Calculated properties

formula, space group, method, remark, density of states within about 0.2 eV of the Fermi level [states/eV per atom]
CaPdPO6, "P312, #149", DFT (LDA), "doubtful: the average over energy may be far from the value at the Fermi level itself, and can even change the other way", 0.685